Computed values

Compound, Space group, Method, Bulk modulus [GPa]
Zr2NbCN2, P3m1, PBEsol, 278
MoRuRhAl, P4mm, PBEsol, 254
Ti2HfC3, I4/mmm, PET-MAD-S 1.6 (machine-learned potential), 224
Ga2AlN3, P-3m1, PBEsol, 244
GaBAs2, R-3m, PBEsol, 86
NbFeAs, F-43m, LDA, 219
BPS4 (boron thiophosphate), I-4, PET-OMAD-S (machine-learned potential), 43
TlSe-type thallium indium disulfide, I4/mcm, PBEsol, 33
half-Heusler TiNiSi, -, PBE, 157
InB3P4, P-43m, PET-OMAD-S (machine-learned potential), 125
ordered Mg0.5Zn0.5O, R3m, PBEsol, 133
In2AlAs3, P3m1, PBEsol, 60